Computed values

We ran r2SCAN + spin-orbit coupling on SrBiBS₄ in P2₁/m and found that its valence-band spin splitting is 0.00 meV, its linear spin-splitting coefficient for holes is 0.00 eV Å, its CB spin splitting is 0.00 meV and its spin-splitting strength α in the conduction band is 0.00 eV Å. We ran r²SCAN on ordered ScHf₀.₅Ti₁.₅N₃ in C2/m and found that its position of the reflectivity dip is 440 nm and its dip reflectivity R_dip is 15 %. We ran r2SCAN+rVV10 on LiAu₃TiTe₄ in P4̄3m and found that its formation enthalpy is -0.4 eV per atom. We ran r²SCAN on SrIrO₃ in Cmcm and found that its Ir 5d electron count per atom (filled states) is 6.8, its occupied Ir 5d band center relative to the Fermi level is -3.60 eV, its O 2p electron count per atom (filled states) is 5.0 and its occupied O 2p band center relative to the Fermi level is -4.34 eV. When CsPu₂O₆ in P1̄ is calculated with r2SCAN+U, the magnitude of m_s(O) with SOC is 0.11 μB and the total m_s (with SOC) is 4.76 μB per formula unit. We ran r²SCAN on La₄AgAu₃ in Pmm2 and found that its La 5d PDOS at E_F (states/eV/La atom) is 0.85, its La 4f PDOS at E_F (states/eV/La atom) is 0.10, its Ag 4d PDOS at E_F (states/eV/Ag atom) is 0.033 and its Au 5d PDOS at E_F (states/eV/Au atom) is 0.043. When Ca₂Pt₃Ga in R3̄m is calculated with r²SCAN, the Drude plasma energy ħΩ_p is 4.18 eV, the rms band velocity at the Fermi level is 5.76 ×10⁵ m/s, the resistivity–mean free path product (ρλ) is 17.0 ×10⁻¹⁶ Ω m², the minimum unscreened plasma frequency is 4.05 eV, the largest principal value of ω_p is 4.42 eV and the ρ_0λ along the best axis is 15.0 ×10⁻¹⁶ Ω m². We ran r2SCAN+U on CaMg30CoO32 in P4/mmm and found that its cobalt site moment is 2.56 μB.